Computed values

formula  system  method  remark  initial-state chemical shift of the Ga 1s binding energy from its mean in the defect-free film [eV]  change in the atom's initial-state Ga 1s binding energy on introducing the defect [eV]
low-density amorphous structure of InGaZnO4 at 4.75 grams per cubic centimetre  Ga atom (bonded to 4 O; 3.92 Å from the defect) at an O vacancy holding one H (charge +1; as H on metal; the missing O was bonded to 1 In, 1 Ga and 1 Zn; nearest metals Zn at 1.8 Å, Ga at 2.2 Å, In at 2.2 Å, Ga at 3.2 Å and Zn at 3.7 Å)  r2SCAN meta-GGA  not checked against measurements; a learned potential made the glass; without the cell's charged background, about 0.2 eV higher per unit of positive charge; with the core hole its sign may differ  0.44  0.15
Ga2O3 (amorphous)  Ga atom (with a share of the trapped electrons; neighbours O at 1.90, 1.96 and 1.99 Å; nearest metal Ga at 2.49 Å; 1.62 Å from the defect) at an O vacancy (charge 0; the missing O was bonded to 3 Ga; nearest metals Ga at 1.6 Å, Ga at 1.6 Å, Ga at 3.0 Å, Ga at 3.1 Å and Ga at 3.8 Å)  r2SCAN meta-GGA  not checked against measurements; a learned potential made the glass; with the core hole its sign may differ  0.31  -0.08
amorphous Ga-Zn-O with Ga:Zn = 5:1  Ga atom (bonded to 4 O; 3.43 Å from the defect) at an O vacancy holding one H (charge +1; as H on metal; the missing O was bonded to 3 Ga; nearest metals Ga at 1.8 Å, Ga at 2.2 Å, Ga at 2.4 Å, Ga at 3.3 Å and Ga at 3.5 Å)  r2SCAN meta-GGA  not checked against measurements; a learned potential made the glass; without the cell's charged background, about 0.2 eV higher per unit of positive charge; with the core hole its sign may differ  0.17  0.04
amorphous In-Ga oxide (In:Ga = 1:1)  Ga atom (bonded to 5 O; 3.87 Å from the defect) at an O vacancy holding two H (charge 0; as two H on metals; the missing O was bonded to 1 In and 2 Ga; nearest metals Ga at 1.9 Å, Ga at 2.0 Å, In at 2.2 Å, In at 3.2 Å and Ga at 3.2 Å)  r2SCAN meta-GGA  not checked against measurements; a learned potential made the glass; with the core hole its sign may differ  0.00  -0.01